[r2SCAN meta-GGA] HfNiGe (No. 216), (110) surface, 8.2 Å thick film: mean distance to the nearest neighbour = 2.442 Å, distance between the film's outermost nuclei = 6.172 Å, shortest distance between two atoms = 2.403 Å
[r²SCAN+D3(BJ)] TaFeTe2 (P3m1), sheet, 2 layers: mean distance to the nearest neighbour = 2.545 Å, height between the outermost atoms = 10.41 Å, mean spacing of the layers = 6.844 Å
[DFT (PBEsol)] Pd₇In, slab model of the (100) surface, ca. 8 Å thick, outermost indium exchanged for magnesium: mean distance to the nearest neighbour = 2.710 Å, height between the outermost atoms = 6.025 Å, distance from a replaced site to the nearest atom of the rest of the film = 2.713 Å
[r2SCAN meta-GGA] Mg₄RhNi (No. 97), (100) surface, 12.4 Å thick film: mean distance to the nearest neighbour = 2.607 Å, distance between the film's outermost nuclei = 11.27 Å, shortest distance between two atoms = 2.559 Å
[HSE06 hybrid DFT] Ba2PdSe (R-3m), (11-20) surface, 6.8 Å film: mean distance to the nearest neighbour = 3.203 Å, distance between the film's outermost nuclei = 4.497 Å, shortest distance between two atoms = 3.194 Å
[r2SCAN meta-GGA] Ti₄In₃ (No. 176), (101̄0) surface, 13.8 Å thick film: mean distance to the nearest neighbour = 2.811 Å, distance between the film's outermost nuclei = 12.93 Å, shortest distance between two atoms = 2.726 Å
[r2SCAN meta-GGA] Ag₃PSe₄ (No. 31), (100) surface, 15.7 Å thick film: mean distance to the nearest neighbour = 2.368 Å, distance between the film's outermost nuclei = 15.78 Å, shortest distance between two atoms = 2.183 Å
[r2SCAN meta-GGA] FeB4 (P63/mmc), (10-10) surface, 7.4 Å film: mean distance to the nearest neighbour = 1.761 Å, distance between the film's outermost nuclei = 5.728 Å, shortest distance between two atoms = 1.668 Å
[DFT (PBEsol)] Ba₂As (No. 139), (100) surface, 12.3 Å thick film: mean distance to the nearest neighbour = 3.298 Å, distance between the film's outermost nuclei = 11.11 Å, shortest distance between two atoms = 3.102 Å
[r2SCAN meta-GGA] HfFeP (No. 62), (100) surface, 9.3 Å thick film: mean distance to the nearest neighbour = 2.336 Å, distance between the film's outermost nuclei = 8.700 Å, shortest distance between two atoms = 2.129 Å
[DFT (PBEsol)] TiHg, slab model of the (101) surface, ca. 14 Å thick, outermost mercury exchanged for cadmium (remark: doubtful): mean distance to the nearest neighbour = 2.829 Å, height between the outermost atoms = 12.26 Å, distance from a replaced site to the nearest atom of the rest of the film = 2.912 Å
[r2SCAN meta-GGA] SrLaO₄ (No. 8), (010) surface, 8.1 Å thick film: mean distance to the nearest neighbour = 1.976 Å, distance between the film's outermost nuclei = 6.211 Å, shortest distance between two atoms = 1.345 Å